DFT results

Sc on Hf's site next to W on Hf's site in HfZrO4 in Pc (polar orthorhombic phase, Hf and Zr in alternate (001) planes, charge 0, spin 1/2, about C1 symmetry, nucleus: Sc with 7 O at 2.06 to 2.49 Å, part of the defect, 3.57 Å from the atom with the most spin) was studied in r2SCAN on HSE06 geometries, where its spin density integrated over the atom's Voronoi cell equals 0.001 electrons.
Within r2SCAN on HSE06 geometries, the S-S pair (SO–SO) in monoclinic hafnium dioxide (charge -1, spin 1/2, on the O site with 3 Hf at a mean 2.08 Å and the O site with 3 Hf at a mean 2.08 Å, about C1 symmetry, nucleus: S with 4 Hf at 2.43 to 2.89 Å and 4 O at 2.65 to 2.74 Å, part of the defect, 2.45 Å from the atom with the most spin) is found to have a spin density integrated over the atom's Voronoi cell of 0.008 electrons.
Within DFT-HSE06, the F-Al pair (FO–AlTi) in rutile titanium(IV) oxide (charge -1, spin 1/2, about C1 symmetry, nucleus: Ti with 6 O at 1.92 to 2.00 Å, 3.57 Å from the atom with the most spin, mean of 2 alike) is found to have a spin density integrated over the atom's Voronoi cell of 0.016 electrons, a PAW-sphere s spin population of the atom of 0.001 electrons, a PAW-sphere p spin population of the atom of 0.001 electrons and a Nd↑ − Nd↓ in the atom's PAW sphere of 0.017 electrons.
The H-Sn pair (H_{i}–Sn_{Ge}) in zincblende SiGe in F-43m (an ordered alloy, charge 0, spin 1/2, about C3v symmetry, nucleus: Sn with 4 Si at 2.55 to 2.85 Å, part of the defect and with the most spin) was studied in DD-PBE0 on HSE06 geometries (remark: this charge is never the stable one; sensitive to the k-mesh), where its spin density integrated over the atom's Voronoi cell equals 0.189 electrons.
Within r2SCAN on HSE06 geometries, Tc on Si's site in 4H-SiC in P63mc (4H polytype, charge 0, spin 1/2, on the quasi-cubic site of Si, about C1 symmetry, nucleus: Si with 4 C at 1.88 to 1.89 Å, 3.09 Å from the atom with the most spin, mean of 2 alike) is found to have a spin density integrated over the atom's Voronoi cell of 0.017 electrons.
Within DD-PBE0 on HSE06 geometries, the Y-B pair (YHf–BSi) in zircon-type hafnium(IV) silicate (charge -1, spin 1/2, about Cs symmetry, nucleus: Si with 4 O at 1.62 to 1.63 Å, 4.84 Å from the atom with the most spin) is found to have a spin density integrated over the atom's Voronoi cell of 0.000 electrons.
Within r2SCAN on HSE06 geometries, the Si-Fe pair (SiGa–FeGa) in wurtzite gallium mononitride in P6_3mc (charge +1, spin 5/2, about C1 symmetry, nucleus: Ga with 4 N at 1.94 to 1.96 Å, 3.2 Å from the atom with the most spin) is found to have a spin density integrated over the atom's Voronoi cell of 0.011 electrons.
The Nb-F pair (NbZr–FO) in monoclinic zirconium oxide (charge +1, spin 1/2, on the O site with 3 Zr at a mean 2.09 Å, about C1 symmetry, nucleus: Zr with 7 O at 2.05 to 2.31 Å, 3.5 Å from the atom with the most spin) was studied in DFT-HSE06, where its spin density integrated over the atom's Voronoi cell equals 0.003 electrons, its PAW-sphere s spin population of the atom equals 0.001 electrons and its Nd↑ − Nd↓ in the atom's PAW sphere equals 0.002 electrons.
Tc replacing Ga in beta-gallium oxide in C2/m, No. 12 (charge +3, spin 1/2, on the Ga site with 4 O at a mean 1.84 Å, about Cs symmetry, nucleus: Tc with 4 O at 1.73 to 1.76 Å, part of the defect and with the most spin) was studied in DFT-HSE06, where its spin density integrated over the atom's Voronoi cell equals 0.692 electrons, its PAW-sphere s spin population of the atom equals 0.006 electrons, its PAW-sphere p spin population of the atom equals -0.003 electrons, its Nd↑ − Nd↓ in the atom's PAW sphere equals 0.675 electrons and its Nf↑ − Nf↓ in the atom's PAW sphere equals -0.001 electrons.
The S-Ga pair (SGe–GaGe) in α-germanium (at the measured lattice, charge 0, spin 1/2, about C3v symmetry, nucleus: Ge with 4 Ge at 2.45 to 2.46 Å, 3.94 Å from the atom with the most spin, mean of 6 alike) was studied in DD-PBE0 on HSE06 geometries (remark: the cell is far too small for this state; sensitive to the k-mesh), where its spin density integrated over the atom's Voronoi cell equals 0.015 electrons.
A substitutional S dopant (SSi) in elemental silicon-I (charge +1, spin 1/2, about Td symmetry, nucleus: Si with 4 Si at 2.34 to 2.37 Å, 2.34 Å from the atom with the most spin, mean of 12 alike) was studied in r2SCAN on HSE06 geometries, where its spin density integrated over the atom's Voronoi cell equals 0.007 electrons.
Within DFT-HSE06, the S-Ga pair (SO–GaSi) in quartz (silicon(IV) oxide) in P3_221 (charge 0, spin 1/2, about C1 symmetry, nucleus: Si with 3 O at 1.59 to 1.60 Å and 1 S at 2.12 Å, 2.12 Å from the atom with the most spin) is found to have a spin density integrated over the atom's Voronoi cell of 0.006 electrons, a PAW-sphere s spin population of the atom of -0.003 electrons, a PAW-sphere p spin population of the atom of -0.005 electrons and a Nd↑ − Nd↓ in the atom's PAW sphere of 0.001 electrons.
The H-N pair (H_{i}–N_{As}) in zincblende gallium monoarsenide in F-43m (charge 0, spin 1/2, about C3v symmetry, nucleus: Ga with 1 H at 2.19 Å and 3 As at 2.43 Å, with the most spin) was studied in DFT-HSE06, where its spin density integrated over the atom's Voronoi cell equals 0.318 electrons, its PAW-sphere s spin population of the atom equals 0.081 electrons, its PAW-sphere p spin population of the atom equals 0.245 electrons and its Nd↑ − Nd↓ in the atom's PAW sphere equals 0.003 electrons.
Within r2SCAN on HSE06 geometries, Hg on C's site in C in Fd-3m (charge 0, spin 1, about C2v symmetry, nucleus: C with 4 C at 1.53 to 1.58 Å, 3.8 Å from the atom with the most spin, mean of 2 alike) is found to have a spin density integrated over the atom's Voronoi cell of 0.011 electrons.
The H-H pair (H_{i}–H_{i}) in cubic yttrium(III) oxide (charge -1, spin 1/2, about C3 symmetry, nucleus: Y with 6 O at 2.29 Å and 1 H at 2.49 Å, 2.49 Å from the atom with the most spin) was studied in DFT-HSE06 (remark: this charge is never the stable one), where its spin density integrated over the atom's Voronoi cell equals 0.001 electrons, its PAW-sphere s spin population of the atom equals -0.001 electrons, its PAW-sphere p spin population of the atom equals -0.001 electrons, its Nd↑ − Nd↓ in the atom's PAW sphere equals 0.003 electrons and its Nf↑ − Nf↓ in the atom's PAW sphere equals 0.002 electrons.
The vacancy-Y pair (VO–YLa) in A-type lanthanum(III) oxide (charge +1, spin 1/2, on the O site with 6 La at a mean 2.73 Å, about Cs symmetry, nucleus: La with 7 O at 2.35 to 2.74 Å, 7.33 Å from the atom with the most spin) was studied in r2SCAN on HSE06 geometries, where its spin density integrated over the atom's Voronoi cell equals 0.001 electrons.
Zr on In's site next to a vacancy of In in bixbyite In2O3 in Ia-3 (charge -1, spin 1/2, on the In site with 6 O at a mean 2.18 Å and the In site with 6 O at a mean 2.19 Å, about C1 symmetry, nucleus: Zr with 6 O at 1.97 to 2.26 Å, part of the defect, 5.37 Å from the atom with the most spin) was studied in PBEsol on HSE06 geometries (remark: this charge is never the stable one), where its spin density integrated over the atom's Voronoi cell equals 0.000 electrons.
A La-for-Zr substitution (LaZr) in zircon-type ZrSiO4 (charge 0, spin 1/2, about C1 symmetry, nucleus: La with 8 O at 2.32 to 2.48 Å, part of the defect, 4.87 Å from the atom with the most spin) was studied in r2SCAN on HSE06 geometries (remark: the defect's images may have set the spin's place), where its spin density integrated over the atom's Voronoi cell equals 0.005 electrons.
Within DD-PBE0 on HSE06 geometries, the La-La pair (LaAl–LaAl) in corundum (aluminium oxide) (charge +1, spin 1/2, about C1 symmetry, nucleus: Al with 6 O at 1.81 to 1.97 Å, 1.97 Å from the atom with the most spin) is found to have a spin density integrated over the atom's Voronoi cell of 0.004 electrons.
A Co-for-Ti substitution (CoTi) in antiferrodistortive strontium titanium oxide (charge -2, spin 3/2, about Ci symmetry, nucleus: Ti with 6 O at 1.82 to 2.05 Å, 3.85 Å from the atom with the most spin, mean of 2 alike) was studied in DFT-HSE06 (remark: some of the distortion may be the host's own), where its spin density integrated over the atom's Voronoi cell equals 0.011 electrons, its PAW-sphere s spin population of the atom equals 0.001 electrons, its PAW-sphere p spin population of the atom equals 0.001 electrons and its Nd↑ − Nd↓ in the atom's PAW sphere equals 0.011 electrons.
A Pt-for-Al substitution (PtAl) in 2H-aluminium nitride (charge +2, spin 1/2, about Cs symmetry, nucleus: Pt with 4 N at 1.97 to 2.03 Å, part of the defect and with the most spin) was studied in r2SCAN on HSE06 geometries, where its spin density integrated over the atom's Voronoi cell equals 0.398 electrons.